Computed values

We ran RPBE-D3//r²SCAN+rVV10 on adsorbed N atom on amorphous InGaZnO4 (6.9 OH/nm²) (adsorbate surface density 0.86 × 10¹⁸ m⁻²) (remark: not checked against measurements; one small patch, and a learned potential made the glass; the surface is metastable, as it has a lower form; a bond of the surface opens) and found that its adsorption energy (negative if bound) is -2.05 eV and its energy of adsorption from half an isolated N2 molecule is 3.00 eV.
We ran rev-vdW-DF2 on the band of the bend of OH bonded to Hf and Si (one mode per cell) at the reacting site after the step O-H* + HfBr4 → O-HfBr3* + HBr on hydroxylated (101) face of α-cristobalite SiO2 with 4.9 OH nm⁻² present as single silanols (1.6 nm² surface cell) (remark: not checked against measurements; the product may have lower forms) and found that its IR intensity per cell with the field normal to the surface is 110 km/mol.
When the reaction SiH3* + H* → SiH2* + H2(g) (elimination from an adsorbed fragment; the group's H leaves with the other site's H) at two neighbouring atoms of a step's edge (Si-SiH3 and Si-H) on otherwise H-covered Si(001)-2×1 with unrebonded SB steps (4.73 nm² cell) is calculated with rev-vdW-DF2//r²SCAN+rVV10 (remark: not checked against measurements; other bonds change too; the path's product lies well above the lowest), the reaction energy including product desorption is 2.18 eV, the surface reaction energy excluding product desorption is 2.12 eV and the energy needed to release the adsorbed product into the gas phase is 0.05 eV.
When a Cl atom (in Cl3Si; bonded to Si; one of 3 alike) of reacted SiCl4 (split into Cl3Si (on O) and Cl (on Hf)) on OH-terminated amorphous HfO2 (6.7 OH nm⁻²) (adsorbed at a surface density of 0.84 × 10¹⁴ per cm²) is calculated with HSE06 ΔSCF on r²SCAN+rVV10 geometries (remark: not checked against measurements; one small patch, and a learned potential made the glass; other products may be lower), the ΔBE(Cl 2p3/2) vs. Cl bonded to Si in SiCl4(g) is -1.61 eV.